First-principles data

hybrid DFT (HSE06) predicts that the (Ti_{Hf} + Y_{Hf}) complex in ferroelectric orthorhombic HfO₂ (charge 0, spin 1/2, about C1 symmetry, nucleus: Hf with 7 O at 2.03 to 2.25 Å, 2.25 Å from the atom with the most spin) (remark: hardly checked against measurements for such a metal; a lower, rearranged state exists; the electron may be partly the host's own; the isotropic part lacks core polarization) has a smallest-magnitude principal value of the ¹⁷⁷Hf hyperfine tensor of -9.50 MHz, a ¹⁷⁷Hf A-tensor eigenvalue of intermediate magnitude of -10.0 MHz and a principal component of A(¹⁷⁷Hf) with the largest absolute value of -10.4 MHz.